BN (F-43m) by DFT (r2SCAN) → hydrostatic piezoelectric coefficient dh 0.0 pC/N, largest shear piezoelectric strain constant 2.1 pC/N, maximum thickness-shear electromechanical coupling coefficient k² 3.1 %
KNa2PO4 (Pna21) by DFT (r2SCAN) → hydrostatic piezoelectric coefficient dh 1.9 pC/N, minimum principal piezoelectric strain coefficient for a field along the polar axis -6.0 pC/N, largest shear piezoelectric strain constant 42.4 pC/N, maximum thickness-shear electromechanical coupling coefficient k² 17.6 %